DFT results

| Compound | Symmetry | Functional | Result |
|---|---|---|---|
| Zr3Fe7Co2 | R-3m, no. 166 | r²SCAN | V_zz(Co) -7.50 ×10²¹ V/m²; η_Q(Co) 0.00; Co quadrupolar coupling magnitude 76.2 MHz; highest-frequency Co NQR line 16.3 MHz |
| LaNpN2Te | Cmcm, no. 63 | r²SCAN | V/N 21.3 Å³/atom |
| Tl2Ni(CN)4 | P21/c, no. 14 | r2SCAN + spin-orbit coupling | hole-band spin splitting 0.00 meV; valence-band linear Rashba/Dresselhaus spin-splitting coefficient 0.00 eV Å; energy separation of the spin-split conduction bands 0.00 meV; spin-splitting coefficient α for conduction electrons 0.00 eV Å |
| K2InPuBr6 | P21/c, no. 14 | r2SCAN+U | mean Bader basin volume V_Bader of K 23.3 Å^3; mean Bader basin volume V_Bader of In 31.9 Å^3; mean Bader basin volume V_Bader of Pu 21.5 Å^3; mean Bader basin volume V_Bader of Br 44.3 Å^3 |
| Sc5Ir | C2/m, no. 12 | r²SCAN | d_NN(Sc–Ir) 2.70 Å; shortest Sc–Sc bond length 3.06 Å |
| LiTl4Np3Te8 | R-3m, no. 166 | r2SCAN+rVV10 | D(E_F) 0.46 per eV per atom |
| C20H26N4O6 | P-1 | HSE06 | calculated band gap 4.32 eV |
| Na5AuP2 | P63/mmc | r²SCAN | effective mass of electrons 0.44 m₀ |
| TlInCl2 | Amm2, no. 38 | r2SCAN+rVV10 shifted to the HSE06 gap | long-wavelength limit of the optical refractive index n_∞ 2.36; high-frequency dielectric constant ε_∞ 5.58; refractive index at 589 nm 2.60; birefringence Δn at long wavelengths 0.186; birefringence at 589 nm 0.253; photon energy hν at the 1 per micron onset of direct absorption 2.28 eV |
| K4LaNp3S8 | R-3m, no. 166 | r2SCAN+rVV10 | net magnetic moment μ 0.75 μB/atom |
| C6H16Cl6HfN2S2 | P21/c, no. 14 | r2SCAN+rVV10 | effective mass of electrons at an angle of 8° to the crystallographic a axis 2.8 m₀; electron m* (∥ b) 8.2 m₀; electron effective mass at 8° from c* 10 m₀ |
| CaMnOSe | Cmc21, no. 36 | r²SCAN | K_0 65 GPa |
| YScZr2P4 | P2/m, no. 10 | r²SCAN | ε_2^inter(0.5 eV) 8.9; ε_2^inter(0.75 eV) 8.2; ε_2^inter(1 eV) 6.2; ε_2^inter(1.25 eV) 6.2; ε_2^inter(1.5 eV) 6.5; ε_2^inter(2 eV) 7.7 |
| NaClO4·2H2O | P-1 | r2SCAN+rVV10 | m_dh* 16 m₀; N_V (300 K) 1.6e+21 per cm³; energy separation between the two highest valence bands 0.00 eV |
| Hf2Pd3Cu2 | C2/m, no. 12 | r²SCAN | mean imaginary part of the interband dielectric function from 800 to 2500 nm 27 |
| ScInMo2O8 | P-3m1 | r2SCAN+U | V_zz(Sc) -0.91 ×10²¹ V/m²; η_Q(Sc) 0.00; Sc quadrupolar coupling magnitude 4.86 MHz; highest-frequency Sc NQR line 1.04 MHz; V_zz(In) -4.77 ×10²¹ V/m²; η_Q(In) 0.00 |